DFT results

Within HSE06+D3(BJ)//r²SCAN+rVV10, an isolated O adatom on a 1T-PtSe2 monolayer (remark: not checked against measurements) is found to have an adatom adsorption energy, E_ads = E(slab+atom) − E(slab) − E(atom) of -2.631 eV.

Within ωB97X-D3(BJ), the reactant-side complex (gas-phase protolysis, TiBr4 + CH3SH → Ti(CH3S)Br3 + HBr) (multiplicity: singlet) is found to have a length of the Ti–Br bond that is cleaved in the reaction of 2.35 angstrom, a Mayer bond order of the Ti–Br bond broken in the reaction of 1.13, a length of the H–S bond that is cleaved in the reaction of 1.34 angstrom, a Mayer bond order of the H–S bond broken in the reaction of 0.95, a Ti-S bond distance (bond that forms during the reaction) of 2.63 angstrom and a Mayer bond order of the Ti–S bond formed in the reaction of 0.50.

Within DFT-r2SCAN, W diffusing by the vacancy mechanism in cubic RuSi (ruthenium silicide) (space group Pm-3m) (substitutional on the Ru site, paired with a Ru vacancy, chemical potentials limited by the elemental phases or spontaneous vacancy formation, competing compounds neglected) (remark: this method missed its lab check; may not be converged with the cell's size; diffusion in real samples may be far faster) is found to have a diffusion activation energy at the equilibrium vacancy concentration under Ru-rich conditions of 4.86 eV and a diffusion activation energy at the equilibrium vacancy concentration under Si-rich conditions of 4.59 eV.

A Cl_i center in hexagonal TaSi2 (tantalum silicide) (space group P6222) (minimum-energy position, for HCl decomposing to dissolved Cl and free H2) was studied in r²SCAN+rVV10 on rescaled r²SCAN geometries (remark: not checked against measurements), where its solution energy without ZPE correction equals 7.50 eV and its E_sol incl. r2SCAN ZPE equals 7.50 eV.

Within optB88-vdW//rev-vdW-DF2, CH3C(CH3)NCH(ads) on the mixed Ni–Si termination of NiSi(010) (unit cell edges b < a < c) (remark: the same calculation in rev-vdW-DF2 missed its lab check) is found to have an E_f [CH4(g)/NH3(g)/H2(g) reference] of 2.82 eV.

the transition state of the gas-phase addition MoO2(acac)2 + SiH4 → Mo(SiH3O)(acac)2(OH) (singlet path; acac: acetylacetonate) was studied in ωB97X-V, where its breaking hydrogen–silicon bond distance equals 1.76 angstrom, its Mayer bond order of the scissile hydrogen–silicon bond equals 0.48, its interatomic distance R(H-O) of the incipient bond equals 1.28 angstrom, its MBO(H···O) for the bond being formed equals 0.41, its interatomic distance R(Si-O) of the incipient bond equals 1.96 angstrom and its MBO(Si···O) for the bond being formed equals 0.60.

Within r²SCAN on r²SCAN+rVV10 geometries, an In atom (in C2H6In; bonded to 2 C, and to 2 S of the surface) of the adsorbed product of the step S-H* + InMe3 → S-InMe2* + CH4 on Ge(100)-(2×1), with one SH and one H on each dimer, and every SH on the same side of the row (coverage 0.78 per nm²) (remark: the product may have lower forms) is found to have a net Bader charge of the indium atom in the ground state of 1.22 e, a Bader charge on In in the core-hole state, including the charge of the hole of 1.53 e and a number of electrons gained by the adsorbate on core-hole formation from Bader analysis, which overestimates the charge transfer of 0.37.

The Be_Ga–v_Ga center in GaAs (gallium arsenide) (spin state with total moment 3 μB for defect charge -1 and 2 μB for defect charge -2, metastable form of the defect at charge -1) was studied in HISS (remark: the spin is unsure; the pair isn't bound at some charges; the carrier changes its orbital on the way; from an extrapolated curve; such barriers missed their lab check, and real ones can be far lower), where its ΔEb for hole capture, q = -2 (classical, from potential energy curves along the configuration coordinate) equals 0.19 eV.

Ga diffusion in bulk hcp Ru was studied in DFT-r2SCAN (remark: this method missed its lab check), where its Em(Ga_Ru–V_Ru) equals 2.16 eV.

the reaction Rh(MeCp)* + H* → Rh* + MeCpH* on Rh(100) (MeCpH: 1-methylcyclopentadiene) was studied in harmonic transition-state theory on RPBE//rev-vdW-DF2 (remark: a ligand is bound by another atom than usual; an adsorbate's ring lies on the surface, and has nearly left its metal; the saddle is only one stage's, and another may be higher; the barrier may be far too high, as the path may not begin at the reactant's lowest pose; DFT didn't follow the whole path), where its log₁₀(k1/s⁻¹), forward step, per site with θ = 1 for each adsorbed reactant, T = 200 °C equals -1.0, its log₁₀(k1/s⁻¹), forward step, per site with θ = 1 for each adsorbed reactant, T = 300 °C equals 1.5 and its log₁₀(k1/s⁻¹), forward step, per site with θ = 1 for each adsorbed reactant, T = 400 °C equals 3.2.

Within DFT-PBEsol, the band of the symmetric W-F stretch of F bonded to W (one mode per cell) at the reacting site after the step O-SiMe3* + WF6 → O-WF5* + SiMe3F (earlier: SiMe3(NMe2) binds at O-H and loses NMe2 as HNMe2) on hydroxylated α-cristobalite SiO2(101) (single silanols, 4.9 OH/nm²) (1.6 nm² supercell) (remark: the product may have lower forms) is found to have a mean internuclear distance r of the bonds taking part in the stretch of 1.850 angstrom.

Within r²SCAN+rVV10, the reaction Al(CH3)2* → AlCH3* + CH3* (decomposition of an adsorbed fragment; the group's CH3 moves to a surface In atom that is bonded to its site, and its Al atom bonds to a surface As atom that is two bonds from its site) at two bonded surface atoms (In-CH3 and As-Al(CH3)2) on otherwise clean InAs(110) (1.57 nm² cell) (remark: the surface rearranged as it relaxed) is found to have a d(C–In) at the TS (bond formed) of 2.24 angstrom, a d(Al–As) at the TS (bond formed) of 2.48 angstrom, a d(Al–C) at the TS (bond cleaved) of 2.77 angstrom and a lower bound on the imaginary mode frequency at the first-order saddle point of 98 1/cm.

An In atom (with a share of the trapped electrons; neighbours O at 2.09, 2.13, 2.27 and 2.29 Å; nearest metal In at 2.82 Å; 2.5 Å from the defect) at interstitial H (charge -1; as a hydroxyl; nearest metals In at 2.5 Å, In at 2.6 Å, In at 2.8 Å, In at 2.9 Å and In at 3.3 Å) in non-crystalline In2O3 was studied in DFT-r2SCAN (remark: a learned potential made the glass; it may ionize in a larger cell; metals trap two of the electrons, and in HSE06 such forms are almost never as stable as charge +1), where its gain ΔNs in sphere-integrated s-state occupation, referenced to the same atom in the defect-free system equals 0.10.

Within r²SCAN+rVV10, the band of the Si-O stretch of O bonded to Ga and Si (one mode per cell) at the reacting site after the step O-H* + Si(OEt)4 → O-Si(OEt)3* + EtOH on amorphous InGaZnO4 surface carrying 6.9 × 10¹⁴ OH/cm² (1.2 nm² supercell) (remark: one small patch, and a learned potential made the glass; the product may have lower forms) is found to have a mean internuclear distance r of the bonds taking part in the stretch of 1.601 angstrom, a Cartesian spring constant between the bonded atoms along the internuclear axis of 30.0 eV/Å² and a participation of the named motion in the band of 78 %.

gaseous triplet IrH2(NH2)(PF3)3 was studied in ωB97X-D3(BJ) (remark: a species has a lower, rearranged form; a species is a high-lying triplet, not what would really form), where its permanent electric dipole moment (μ) equals 4.05 D.

Within harmonic transition-state theory on r²SCAN+rVV10//rev-vdW-DF2, SiH4* → SiH3* + H* on acac-precovered Ir(211) (1.6 acac/nm²) (1.82 nm² cell, acac: acetylacetonate) (remark: the same calculation in rev-vdW-DF2 missed its lab check on clean surfaces' barriers; a bond is so stretched that an adsorbate may be little more than its pieces; the layer rearranges into a higher form than its reference, and a lower one may exist; an adsorbed state may be short-lived; the layer has a lower arrangement that the search missed; counts from the reactant's rearranged layer; the search may have missed a lower arrangement of the layer; the saddle is mainly another motion than the bond's breaking; further bonds break past the saddle) is found to have a log10 of the backward rate constant in site⁻¹ s⁻¹ at 300 °C and unit coverages of -17.4.

A Zn atom (bonded to 4 O at 1.95 to 1.98 Å) in amorphous Ga-Zn oxide (Ga:Zn = 1:2) (defect-free, quenched sample 4) was studied in r²SCAN with semicore states (remark: such values missed their lab check; a learned potential made the glass; the sign means little, as η is near 1), where its C_Q(⁶⁷Zn) equals 10.3 MHz.

Within ωB97M-V/SMD//B3LYP-D4 with 12 explicit outer waters, the reaction [Mn(C2H3O2)(H2O)4]⁺ + H2O = [Mn(C2H3O2)(OH)(H2O)4] + H⁺ in water (ligand, in any protonation state: acetate) (remark: this method missed its lab check; the method's mean absolute error on like measurements is 1.6 log units; a structure keeps a stray imaginary mode) is found to have an ionisation constant pKa at 25 °C of 7.4 and a standard Gibbs free energy of reaction at 25 °C of 42.3 kJ/mol.

Within DD-PBE0 on HSE06 geometries, a Mn_Hf center in HfZrO4 (hafnium zirconium oxide) (space group Pc) (polar orthorhombic phase, Hf and Zr in alternate (001) planes, charge 0, spin 3/2, about C1 symmetry, nucleus: Zr with 7 O at 2.03 to 2.31 Å, 3.38 Å from the atom with the most spin) (remark: hardly checked against measurements for such a metal; the isotropic part is numerically unsure by about 3 MHz; the isotropic part lacks core polarization) is found to have an a_iso(⁹¹Zr) of -2.92 MHz.

Within RPBE//r²SCAN+rVV10, the ligand transfer F* + SiCl3(CH3) → Cl* + SiFCl2(CH3), which hands Cl to a top In atom (originally bonded to 6 F) on (01-12) surface of InF3 (surface unit cell of 1.17 nm²) (remark: r2SCAN+rVV10 missed its lab check on barriers) is found to have a forward activation barrier starting from the adsorbed reactant of 0.41 eV, a transition-state energy relative to the separated reactants of 0.81 eV and a backward barrier from the adsorbed product state of 0.94 eV.

Within r²SCAN+rVV10, V_O near the a-Al2O3/a-SiO2 interface (0.9 Å into the amorphous SiO2 from interface 1, total charge 0, reaction: Si-Si + H2O → Si-OH + H-Si) (remark: one path at one site in one model; an end point may not be fully relaxed; more than one step, with one saddle converged; not checked against measurements) is found to have a TS energy referenced to the separated reactants, neutral site and gas-phase H2O of 1.41 eV.

Within DFT-r2SCAN, an O atom (bonded to 2 In and 1 Ga; 3.56 Å from the defect) at an O vacancy (charge 0; the missing O was bonded to 2 In and 1 Ga; nearest metals In at 1.8 Å, Ga at 1.8 Å, In at 2.5 Å, Ga at 3.6 Å and Ga at 3.6 Å) in amorphous In-Ga-O with In:Ga = 1:2 (remark: not checked against measurements; a learned potential made the glass; with the core hole its sign may differ) is found to have an O 1s binding energy shift without final-state effects, relative to the O average in the defect-free film of -0.14 eV and an O 1s binding energy shift in the initial-state approximation, relative to the same atom without the defect of -0.01 eV.

Within HISS, N substituting for O near the a-HfO2/a-InGa3Zn2O8 interface (within non-crystalline InGa3Zn2O8, 0.6 Å from interface no. 1) (remark: one site in one model; a metastable level in HSE06; the glass itself may hold the carrier; includes a wider rearrangement of the stack; an unsure charge correction; the same calculation in HSE06 missed its lab check) is found to have a +5/+4 CTL referenced to the VBM of amorphous InGa3Zn2O8 of 3.14 eV.

Within r²SCAN+rVV10, a gain peak (mostly the antisymmetric C-H stretch of CH3 bonded to Si) in the infrared difference spectrum (after less before, reacting groups only, field normal to the surface, 20 cm-1 line width) of the step SiMe3(NMe2) → SiMe3* + NMe2* on uncovered (110) face of molybdenum (1.1 nm² supercell) (remark: such values missed their lab check in r2SCAN+rVV10; the product may have lower forms) is found to have a harm. freq. of 3079 1/cm.